Simulation summary

[DD-RSH-CAM] Mg3CdTe4 (P-43m), interstitial Cr, an ordered alloy (remark: a lower state may be missing; a further charge may be stable; this method missed its lab check): highest stable charge = 2 e, lowest stable charge = 0.00 e
[HSE06+rVV10 on r²SCAN+rVV10 geometries] single Na atom on suspended 1H-MoS2 monolayer with a nearest opposite-face pair of S vacancies at 4% biaxial tension (remark: the same calculation in r2SCAN+rVV10 missed its lab check; the highest hop lies on one face, not in the crossing): energy relative to the free atom (at the transition state for passing through) = -1.21 eV, energy relative to an adatom on the pristine sheet (at the transition state for passing through) = 0.97 eV
[r²SCAN on r²SCAN+rVV10 geometries] (-111)-oriented monoclinic HfO2 after surface hydroxylation (2.3 × 10¹⁴ terminal and 2.3 × 10¹⁴ bridging OH groups/cm²), O atom (in MoO2; bonded to Mo, and to Hf of the surface) of the adsorbed product of the step O-H* + O-MoO2Cl* → (O)2MoO2* + HCl (earlier: MoO2Cl2 binds at O-H and loses Cl as HCl), areal coverage of 0.76 per square nanometer (remark: the product may have lower forms): Bader charge of O (ground state) = -1.09 e, Bader charge of O (with the core hole, counting its charge) = -0.69 e, adsorbate's gain of Bader electrons with the core hole (which overstates the charge transfer) = 0.46
[HSE06 on r²SCAN geometries] amorphous In-Ga-Zn oxide (In:Ga:Zn = 3:1:2), In atom (bonded to 5 O; 3.26 Å from the defect) at an O vacancy holding one H (charge -1; as H on metal; the missing O was bonded to 1 In and 2 Zn; nearest metals Zn at 1.8 Å, Zn at 2.0 Å, In at 2.1 Å, In at 3.3 Å and Ga at 3.4 Å) (remark: such values missed their lab check, which had only other elements; a learned potential made the glass; it may ionize in a larger cell; metals trap two of the electrons, and in HSE06 such forms are almost never as stable as charge +1): quadrupole coupling C_Q of ¹¹⁵In = -189 MHz
[optB88-vdW//rev-vdW-DF2] reaction tmm* → CH2C(CH)CH2* + H* on Al/Ru-terminated RuAl(110), tmm: trimethylenemethane (remark: the same calculation in rev-vdW-DF2 missed its lab check): activation barrier from the adsorbed reactant = 0.61 eV
[PBEsol] Ge(100)-(2×1) with 0.5 ML SH and 0.5 ML H (one of each on every dimer, SH all on one side of the row), band of the S-H stretch of weakly hydrogen-bonded SH bonded to Ge (one mode per cell) at the reacting site before the step S-H* + SiMe3(NMe2) → S-SiMe3* + HNMe2, A_cell = 1.3 nm² (remark: not checked against measurements): infrared intensity (per cell, field normal to the surface) = 0.1 km/mol
[PBEsol ΔSCF on HSE06 geometries] amorphous SiO2 with an orthorhombic HfO2(100) overlayer, Si atom (bonded to 4 O at 1.60 to 1.65 Å; 3.1 Å from the defect's centre; 1.7 Å into the amorphous SiO2 from the interface) at interstitial H (charge -1; 1.1 Å into the orthorhombic HfO2 from the interface) in a stack (remark: atoms' shifts narrowly missed their lab check; one small model of the interface; the frozen core made Si's shifts 12% too large in test molecules): core-level Si 2p binding-energy shift (relative to the same atom without the defect) = -0.30 eV, initial-state part of the Si 2p shift (relative to the same atom without the defect) = -0.30 eV, final-state (screening) part of the Si 2p shift (relative to the same atom without the defect) = 0.00 eV
[optB88-vdW//rev-vdW-DF2] surface reaction CH3I_ads → CH3_ads + I_ads on NiSi(010) terminated by both Ni and Si atoms (axis convention b < a < c) (remark: the same calculation in rev-vdW-DF2 missed its lab check): activation barrier from the adsorbed reactant = 0.70 eV, energy of the transition state relative to the gas-phase reactant = 0.02 eV
[BEEF-vdW on rev-vdW-DF2 geometries] bare Pd(111), ordered monolayer of the amine C18H39N (R-NH2 → RNH2*, R = octadecyl), 3.81 molecules per nm², 1 per cell (remark: not checked against measurements; r2SCAN+rVV10's magnetism here may be an artefact): reaction energy per molecule (from the uncoated surface and the gas, negative if favourable) = -1.75 eV, work function of the uncoated surface = 5.48 eV
[BEEF-vdW + harmonic transition-state theory on rescaled rev-vdW-DF2 geometries and vibrations] inward diffusion of P at the Al/Ir-terminated IrAl(110) surface, 2.0 P atoms/nm², from its most stable site on the surface to that 2.15 to 4.3 Å deep (remark: not checked against measurements; a whole plane shifted sideways, so it may depend on the slab's size; a lower route may have been missed; rough, as the saddle is mainly a motion of other atoms; the saddle leads to a state with a displaced host atom): log10 of the rate constant in s⁻¹ (200 °C) = -50.6, log10 of the rate constant in s⁻¹ (300 °C) = -39.6, log10 of the rate constant in s⁻¹ (400 °C) = -31.8
[HSE06] α-Al2O3 (R-3c), Hf on Al's site next to Zr on Al's site, charge -1, spin 1/2, about C1 symmetry, nucleus: O with 2 Al at 1.74 to 1.84 Å, 1 Hf at 2.07 Å and 1 Zr at 2.14 Å, 2.14 Å from the atom with the most spin: principal ¹⁷O hyperfine value (smallest in size) = 4.63 MHz, principal ¹⁷O hyperfine value (middle in size) = 5.01 MHz, principal ¹⁷O hyperfine value (largest in size) = -6.28 MHz, core-polarization part of the isotropic ¹⁷O hyperfine coupling = 2.59 MHz
[rev-vdW-DF2] Mo((CH3)3CN)2Cl2 adsorbed on Mo(110) precovered with 14.3 Al per nm², lateral cell area: 1.75 nm² (remark: an adsorbed state may be short-lived; it may split as it lands): net Bader charge on the adsorbate = -2.96 e, work function change on adsorption = -0.65 eV, highest harmonic wavenumber of the adsorbate = 3033 cm-1